Computed values

## low quartz (silica), phosphorus substitutional on silicon complexed with the silicon vacancy, spin magnetic moments of 0 and 1 μB in charge states -1 and -2, respectively
DFT-HSE06 results
remark: a lower electronic state was found; one charge is never the lowest (negative U); one vibration describes it poorly; from an extrapolated curve; such barriers missed their lab check, and real ones can be far lower
Marcus capture barrier (electron capture at charge -1): 0.10 eV

## alpha-gallium oxide [R-3c, No. 167], manganese substitutional on gallium, defect conc. 1E20/cm3, q = +1, 3 unpaired e⁻, directional avg., excl. free-carrier scattering
r²SCAN + T-matrix and Boltzmann transport results
remark: this method missed its lab check on dopants that give free carriers; the defect's scattering is probably a little low; leaves out scattering by the defect's spin or reorientation
reduction of the lattice thermal conductivity at 300 K: 3.5 %
added thermal resistivity at 300 K: 2.2 m K/kW

## isolated Cr adatom on Ru(10-10)
r²SCAN+rVV10 results
remark: this method missed its lab check on metal adatoms; the slab's magnetism may be an artefact
adsorption energy from the free atom (negative if bound): -3.643 eV

## 4H-silicon carbide [P6₃mc, No. 186], carbon-on-silicon antisite defect complexed with a phosphorus substitutional on silicon, both defects at cubic (k) sites of the Si sublattice, net magnetic moment 1 μB when the charge is 0 and 0 μB when it is -1
DFT-HSE06 results
remark: one charge is never the lowest (negative U); such barriers missed their lab check, and real ones can be far lower
classical capture barrier from the configuration-coordinate curves (electron capture at charge 0): 0.07 eV
Marcus capture barrier (electron capture at charge 0): 0.08 eV
Marcus capture barrier (hole capture at charge -1): 1.97 eV

## thermal ALD of Ti5Si3 on Si/Ti-terminated Ti5Si3(0001) from Ti(CH3)Cl3, then SiH3N(CH3)2, doses: 10 Pa for 2 s then 100 Pa for 10 s, with 5 s purges
a mean-field microkinetic model on r²SCAN+rVV10//rev-vdW-DF2 (worse than guessing on published processes) results
remark: this model missed its lab check; growth from the precursor alone may be false; the model has no sink for the precursor's carbon, so any that stays limits growth; saturation is unsure, as dense layers rebuild the surface; no growth of Ti5Si3, with solid TiC favoured; that may be false, as this functional puts deposition too far uphill; the outcome rests on a by-product's vapour pressure, which is very unsure
net Si growth per cycle (200 °C): 0.0052 atoms/nm²
net Ti growth per cycle (200 °C): 0.00 atoms/nm²

## surface reaction H₂(ad) → 2 H(ad) on Mo(110) with coadsorbed CO (12.5 nm⁻²), in-plane cell area 1.12 nm²
harmonic transition-state theory on RPBE//rev-vdW-DF2 results
remark: getting through the layer probably has a higher barrier
log10 of the backward rate constant in s⁻¹ (300 °C, per site at unit coverages): 1.0

## rearranged form of amorphous Al2O3 with OH, recoil ejection of H2O from the surface, kick along the outward normal to the group H2O as a whole, which has 1 O-Al bond to the surface and whose O lies 1.98 Å below the highest atom, 1.11 nm² cell at 0 K, one trajectory after a recoil of 1.923 eV
r²SCAN molecular dynamics results
remark: may be off, as the trajectory didn't conserve energy well; a learned potential made the glass
magnetic moment within the H2O's atomic spheres (at 206.8 fs): 0.00 μB

## HfZrO4 [Pc], vacancy of O next to a vacancy of Zr, on the O site with 1 Hf + 2 Zr neighbours at a mean 2.11 Å, net spin 1 μB at charge -1 and 0 μB at charge -2
DFT-HSE06 results
remark: one charge is never the lowest (negative U)
transition level above valence band (-1/-2): 1.37 eV
transition level below conduction band (-1/-2): 4.25 eV

## reaction Ni(CH2CHCH2)(Cp)* → Ni(CH2CHCH2)* + (Cp)* on Ni/Si-terminated NiSi(111) precovered with 2.6 H per nm², in-plane cell area 1.16 nm²
optB88-vdW//rev-vdW-DF2 results
remark: the same calculation in rev-vdW-DF2 missed its lab check on clean surfaces' barriers; the barrier may be too high, as the path starts above the reactants' lowest state; the layer rearranges into a higher form than its reference, and a lower one may exist; DFT didn't follow the whole path
energy of the transition state relative to the gas-phase reactant: -0.75 eV

## diamond-cubic Ge [Fd-3m], Si on Ge's site next to a vacancy of Ge, net spin 2 μB at charge -2 and 1 μB at charge -3
DFT-HSE06 results
remark: the spin is unsure; the pair isn't bound at some charges; depends on the cell's size; such energies were too low in their lab check
vertical emission energy if radiative (electron capture at charge -2): 0.15 eV
vertical photoionization energy (electron release from charge -3): 0.28 eV
vertical emission energy if radiative (hole capture at charge -3): 0.51 eV
vertical photoionization energy (hole release from charge -2): 0.64 eV

## pristine (0001) facet of Re, ordered monolayer of the carboxylic acid C19H38O2 (R-COOH → RCOO* + ½ H2, R = octadecyl), packing density 3.81 molecules/nm², 1 per supercell
optB88-vdW on rev-vdW-DF2 geometries results
remark: this kind of calculation missed its lab check; such changes were mostly too negative; noisy by about 0.05 eV
change in work function on coating: -1.66 eV

## reaction Al(CH3)2Cl* → Al(CH3)2* + Cl* on Al-terminated θ-CuAl2(001) precovered with 2.2 dmap per nm², 1.83 nm² cell, dmap: 1-dimethylamino-2-propoxide
rev-vdW-DF2 results
remark: the surface itself rearranges; getting through the layer probably has a higher barrier
Al-Cl distance in the transition state (breaking bond): 2.94 Å
magnitude of the transition state's imaginary frequency (rigid slab): 70 cm-1
zero-point correction to the forward barrier: -0.02 eV

## pristine rhodium (111) substrate, I atom (bonded to 3 Rh of the surface) of reacted TiI4 (split into I3Ti (on Rh) and I (on Rh)), θ = 1.01 nm⁻²
r²SCAN on r²SCAN+rVV10 geometries results
remark: other products may be lower
Bader charge of I (ground state): -0.08 e
Bader charge of I (with the core hole, counting its charge): 0.10 e
adsorbate's gain of Bader electrons with the core hole (which overstates the charge transfer): 0.88

## thermal ALD of W on W(110) using WBr₅ and Al(CH₃)₃, doses: 10 Pa for 2 s then 100 Pa for 10 s, with 5 s purges
a mean-field microkinetic model on optB88-vdW//rev-vdW-DF2 (worse than guessing on published processes) results
remark: this model missed its lab check; saturation is unsure, as dense layers rebuild the surface; no growth of W, with solid C favoured; that may be false, as this functional puts deposition too far uphill; the outcome rests on a by-product's vapour pressure, which is very unsure
net W growth per cycle (200 °C): 0.00 atoms/nm²

## MgO [Fm-3m], Li on Mg's site next to interstitial H, charge -1, spin 1/2, about C3v symmetry, nucleus: Mg with 6 O at 1.98 to 2.12 Å, 3.62 Å from the atom with the most spin, mean of 3 alike
PBEsol on HSE06 geometries results
remark: this charge is never the stable one; the isotropic part lacks core polarization
isotropic ²⁵Mg hyperfine coupling a: -4.16 MHz
axial ²⁵Mg hyperfine coupling b (A∥ = a + 2b): -0.34 MHz

## slab of Al₀.₂₅Ga₀.₇₅N with SiO₂-covered polar faces, Ga dangling bond (backed by three N) with Si in place of the Ga (charge +2; 1.6 Å into the Al0.25Ga0.75N from the interface at the metal face (0001) of Al0.25Ga0.75N; nearest its centre are Si at 0.0 Å, N at 1.7 Å and N at 1.7 Å) in a stack
PBEsol on HSE06 geometries results
remark: atoms' shifts narrowly missed their lab check; one small model of the interface
initial-state Ga 2p binding-energy shift caused by the defect (one atom 2.7 Å from the defect's centre): 1.19 eV
initial-state Al 2p binding-energy shift caused by the defect (one atom 3.2 Å from the defect's centre): 1.07 eV
initial-state Ga 2p binding-energy shift caused by the defect (mean over 2 atoms 3.2 Å from the defect's centre): 0.91 eV
initial-state Ga 2p binding-energy shift caused by the defect (one atom 3.3 Å from the defect's centre): 1.08 eV
initial-state Al 2p binding-energy shift caused by the defect (one atom 3.4 Å from the defect's centre): 1.02 eV
initial-state Ga 2p binding-energy shift caused by the defect (one atom 3.4 Å from the defect's centre): 0.96 eV

## wurtzite GaN [P63mc], Li on Ga's site next to interstitial Be, net spin 1 μB at charge +1 and 0 μB at charge 0
HISS + one-dimensional multiphonon theory with HSE06 coupling results
remark: it has rearranged away from the named sites; the same atoms are lower as another defect; near or past the s-wave limit, so it only shows fast capture; such values missed their lab check badly, and real capture can be far faster
direct multiphonon capture cross-section at 300 K (hole capture at charge 0): 5.5e-14 cm²

## near-interfacial V_O defect with one H atom added, a-HfO₂ on a-SiO₂, model #2, distance from interface 1 into the amorphous HfO₂: 0.3 Å
TASK results
remark: one site in one model; the passivant doesn't stay bonded at the defect; an unsure charge correction; the same calculation in HSE06 missed its lab check
transition level above valence band of amorphous HfO2 (+3/+1): 2.45 eV

## amorphous oxide of Ga and Zn in the atomic ratio 1:2, Zn atom (bonded to 3 O; to 4 O without the defect; 2.47 Å from the defect) at an O vacancy holding one H (charge +1; as H on metal; the missing O was bonded to 1 Ga and 3 Zn; nearest metals Zn at 1.7 Å, Zn at 2.3 Å, Zn at 2.5 Å, Zn at 2.6 Å and Ga at 3.3 Å)
DFT-r2SCAN results
remark: not checked against measurements; a learned potential made the glass; includes a lasting rearrangement of the glass; without the cell's charged background, about 0.2 eV higher per unit of positive charge; with the core hole its sign may differ
initial-state Zn 1s binding-energy shift (relative to its element's mean in the defect-free film): 0.62 eV
initial-state Zn 1s binding-energy shift (relative to the same atom without the defect): 0.74 eV

## antipolar orthorhombic (Pbca) Hf₀.₅Zr₀.₅O₂ co-doped with 3.12 cat.% Mg and 3.12 cat.% W, fully relaxed, single Hf₁₅Zr₁₅MgWO₆₄ SQS
DFT-r2SCAN results
remark: not checked against measurements
computed band gap (counting any defect levels): 2.9 eV

## amorphous HfO₂ with 6.7 OH groups/nm², Cl atom (bonded to W, and to Hf of the surface) of intact adsorbed WCl6, θ = 0.84 nm⁻²
r²SCAN+rVV10 results
remark: one small patch, and a learned potential made the glass; at best metastable, as a reacted form is lower; a bond of the surface opens
bond length Cl-W: 2.48 Å
bond length Cl-Hf (to the surface): 2.98 Å
height above the adsorbate-free surface's top heavy atom: -0.7 Å

## rutile titanium dioxide, gold substitutional on titanium, μ_tot(q = -2) = 1 μB, μ_tot(q = -3) = 0 μB, q = -2 in a metastable atomic configuration
DFT-HSE06 results
remark: depends on the cell's size; the host also self-traps holes; a lower state was found; such energies were too low in their lab check
vertical emission energy if radiative (hole capture at charge -3): 1.76 eV
vertical photoionization energy (hole release from charge -2): 3.21 eV

## fourth intermediate in the aqueous cleavage of the Ge-N bond of GeF3-NHGe(OH)3 (a cluster model of the oxidised surface of a nitride of Ge) by water, 3 further explicit waters, in pure water, associative path; at this point: adduct
B3LYP-D4/C-PCM results
Ge-N distance (bond to the leaving group): 2.082 Å

## layered hexagonal AlN (held flat) where O fills 6.25% of the anion sites and compensating vacancies fill 2.08% of the cation sites, clamped to the wurtzite phase's (0001) plane at -1% biaxial strain, Al47N45O3 cell
DFT-PBEsol results
remark: not checked against measurements
lattice constant a: 3.083 Å
lattice constant c: 4.440 Å